Simulation summary

Zr2Pd on AlN(10-10) was studied in r²SCAN with HSE06 band edges (remark: this method failed its lab check), where its E_c − E_F at the interface equals 2.39 eV and its E_F − E_v at the interface equals 3.22 eV.
Within r²SCAN+rVV10, Cu3Sn (100) (Pmmn)/Cr2AlC (0001) (P63/mmc) is found to have a work of separation per unit area of 4.23 J/m², a closest atomic contact across the interface of 2.63 Å and a work function of Cu3Sn minus that of Cr2AlC of -0.03 eV.
InP/In0.625Al0.1875Ga0.1875As on InP(001) was studied in HSE06 with spin–orbit coupling, where its conduction band discontinuity ΔE_c (positive if higher in In0.625Al0.1875Ga0.1875As) equals -0.169 eV, its valence band discontinuity ΔE_v (positive if higher in InP) equals -0.359 eV, its computed band gap E_g of InP equals 1.384 eV and its computed band gap E_g of In0.625Al0.1875Ga0.1875As equals 0.856 eV.
Within r²SCAN with hybrid band edges, an amorphous Zr0.9Si0.1O2/Ga2AsP stack (remark: a learned potential made the glass; this method failed its lab check) is found to have a conduction band offset (CBO, Zr0.9Si0.1O2 minus Ga2AsP) of 1.263 eV and a valence band offset (VBO, barrier for holes from Ga2AsP into Zr0.9Si0.1O2) of 2.621 eV.
Within DFT-r2SCAN, Mg on 6H-SiC(000-1) is found to have a specific interfacial energy of 1.09 J/m².
LiNbO3 (11-20) (R3c)/ZrSe3 (001) (P21/m) was studied in r²SCAN+rVV10, where its work of separation per unit area equals 0.29 J/m², its closest atomic contact across the interface equals 3.00 Å and its interface dipole potential step ΔV equals 0.72 eV.
Within r²SCAN+rVV10, VRh3 (110) (Pm-3m)/Bi2Se3 (0001) (R-3m) is found to have a closest atomic contact across the interface of 2.46 Å and an interface dipole potential step ΔV of -0.74 eV.
Fd-3m NdPt2(110) on P-62m TaN(10-11) was studied in r²SCAN+rVV10, where its work of separation per unit area equals 3.05 J/m², its closest atomic contact across the interface equals 2.42 Å and its work function of NdPt2 minus that of TaN equals -1.14 eV.
Within DFT-r2SCAN, the Si (110)–Ni3Si interface, with In segregated at the interface is found to have a specific interfacial energy of 0.65 J/m².
Within r²SCAN+rVV10 with HSE06 band edges, TaC (100) (Fm-3m) on a La2O2Te (101) (I4/mmm) substrate (remark: this method failed a lab check: a barrier's change between two metals on one substrate) is found to have an E_c − E_F at the interface of 1.80 eV and an E_F − E_v at the interface of 0.82 eV.
Within r²SCAN+rVV10, MgAu (110) (Pm-3m)/WSe2 (0001) (P63/mmc) (remark: this method failed a lab check: work of separation) is found to have a work of separation per unit area of 0.54 J/m².
Nb (111) (Im-3m)/Al2O3 (0001) (R-3c) was studied in r²SCAN+rVV10, where its closest atomic contact across the interface equals 2.31 Å and its interface dipole potential step ΔV equals 0.71 eV.
SrAg5 (11-21) (P6/mmm) on a ZrS3 (001) (P21/m) substrate was studied in r²SCAN+rVV10 with HSE06 band edges (remark: this method failed a lab check: a barrier's change between two metals on one substrate), where its E_c − E_F at the interface equals 0.32 eV and its E_F − E_v at the interface equals 1.65 eV.
NbRu (101) (P4/mmm)/Si (110) (Fd-3m) was studied in r²SCAN+rVV10, where its closest atomic contact across the interface equals 2.45 Å and its interface dipole potential step ΔV equals -0.43 eV.
Within DFT-r2SCAN, the InGaP2 (001)–PtSn2 interface is found to have a specific interfacial energy of 0.76 J/m².
Fm-3m LaSb(100) on Cmcm V2B3(010) was studied in r²SCAN+rVV10, where its work of separation per unit area equals 2.10 J/m², its closest atomic contact across the interface equals 2.48 Å and its work function of LaSb minus that of V2B3 equals -0.17 eV.
Within r²SCAN+rVV10, V2C (010) (Pbcn)/BN (0001) (P63/mmc) (remark: this method failed a lab check: work of separation) is found to have a work of separation per unit area of 1.05 J/m².
the β-Ga2O3 (001)–Nb4N5 interface was studied in r²SCAN with HSE06 band edges (remark: this method failed its lab check), where its E_c − E_F at the interface equals 0.14 eV and its E_F − E_v at the interface equals 4.04 eV.
HfZrO4 (110) (P-1)/Ti (10-10) (P63/mmc), which rearranged was studied in r²SCAN+rVV10 (remark: this method missed its lab check), where its bulk static ε_zz of the film material (z along the film normal) equals 20.2 and its high-frequency relative permittivity ε_∞ of the film's bulk crystal along the interface normal equals 4.84.
InAs (110) (F-43m)/GaSb (110) (F-43m) was studied in r²SCAN+rVV10 (remark: this method missed its lab check), where its conduction band discontinuity ΔE_c (positive if higher in InAs) equals -0.86 eV. As measured, the interface of GaSb with InAs has a conduction band offset of 0.88 eV (in size).
Hf3Ba/amorphous ZrO2 was studied in DFT-r2SCAN (remark: a learned potential made the glass; this method failed a lab check: effective work function on HfO₂), where its effective work function equals 3.568 eV.
Within r²SCAN+rVV10 with HSE06 band edges, R-3m NaHoS2(0001) on R-3m YOF(0001) (remark: 4f levels left out) is found to have a valence band discontinuity ΔE_v (positive if higher in NaHoS2) of 3.34 eV and a conduction band discontinuity ΔE_c (positive if higher in NaHoS2) of -0.20 eV.
Within r²SCAN+rVV10, MoSeTe/PtSe2 bilayer is found to have a binding energy per unit area of 16.22 meV/Å², an interface spacing of 3.681 Å and a potential step due to the interface dipole of -0.208 eV.
Within r²SCAN+rVV10 with HSE06 band edges, BaTe (100) (Fm-3m)/Bi4Si3O12 (100) (I-43d) is found to have a valence band discontinuity ΔE_v (positive if higher in BaTe) of 2.43 eV.
Within r²SCAN+rVV10, TaSe3 (001) (P21/m)/RuO2 (100) (P42/mnm) is found to have a work of separation per unit area of 0.48 J/m², a closest atomic contact across the interface of 1.90 Å and a work function of TaSe3 minus that of RuO2 of -0.12 eV.
the AlGaSb2 (001)–Cd interface was studied in r²SCAN with HSE06 band edges (remark: this method failed a lab check: a barrier's change between two contacts on one III–V crystal; this method failed a lab check: a barrier's change between two nitrides or other such compounds on Si or Ge), where its E_c − E_F at the interface equals 0.66 eV and its E_F − E_v at the interface equals 0.18 eV.
Within r²SCAN+rVV10 with HSE06 band edges, I-42d ZnCN2(100) on C2/m MnPS3(001) is found to have a valence band discontinuity ΔE_v (positive if higher in ZnCN2) of 1.24 eV and a conduction band discontinuity ΔE_c (positive if higher in ZnCN2) of 3.17 eV.
the ScN (001) (rock salt structure)–Sn (100) interface was studied in r²SCAN+rVV10, where its equilibrium interface separation d_eq equals 2.60 Å.
an amorphous Y0.8Ti0.2O1.16N0.29/GaN stack was studied in r²SCAN with hybrid band edges (remark: a learned potential made the glass; this method failed a lab check: barrier for electrons), where its conduction band offset (CBO, Y0.8Ti0.2O1.16N0.29 minus GaN) equals 1.43 eV.
the interface of In0.5Ga0.5As0.625Sb0.375 with GaSb, pseudomorphic on GaSb(001) was studied in HSE06 with spin–orbit coupling, where its conduction band discontinuity ΔE_c (positive if higher in GaSb) equals 0.622 eV, its valence band discontinuity ΔE_v (positive if higher in In0.5Ga0.5As0.625Sb0.375) equals -0.249 eV, its computed band gap E_g of In0.5Ga0.5As0.625Sb0.375 equals 0.216 eV and its computed band gap E_g of GaSb equals 0.589 eV.
Within r²SCAN+rVV10 with HSE06 band edges, TiB2 (0001) (P6/mmm) on a CaCO3 (0001) (R-3c) substrate (remark: this method failed a lab check: a barrier's change between two metals on one substrate) is found to have an E_c − E_F at the interface of 1.72 eV and an E_F − E_v at the interface of 5.41 eV.
an amorphous MgTiO3/GaN stack was studied in DFT-r2SCAN (remark: a learned potential made the glass), where its ρ (insulator) equals 3.357 g/cm3 and its optical permittivity of the dielectric equals 3.924.